DFT results

cubic Mo3Si (trimolybdenum silicide) in Pm-3n, Si on the Mo site by r²SCAN + dilute-defect thermodynamics with r²SCAN vibrations (remark: not checked against measurements) => log10 of the equilibrium concentration per lattice site at 400 °C (stoichiometric crystal) -12.6, log10 of the equilibrium concentration per lattice site at 400 °C (0.2 at.% excess Mo) -22.5, log10 of the equilibrium concentration per lattice site at 400 °C (0.2 at.% excess Si) -2.7